Calculated properties

1. Sc2C(10-10) surface in P-3m1, 11.4 Å slab: r²SCAN density of electronic states g(E) within roughly 0.2 eV on either side of the Fermi level 0.920 states/eV per atom
2. Ba5Ag(1 0 1) surface in P4/mmm, 8.1 Å slab: HSE06 density of electronic states g(E) within roughly 0.2 eV on either side of the Fermi level 1.558 states/eV per atom
3. TiPd8(0 0 1) surface in I4/mmm, 5.8 Å slab: BLYP density of electronic states g(E) within roughly 0.2 eV on either side of the Fermi level 0.836 states/eV per atom
4. LaAgCu(1 0 0) surface in C2/m, 8.1 Å slab: r²SCAN density of electronic states g(E) within roughly 0.2 eV on either side of the Fermi level 0.815 states/eV per atom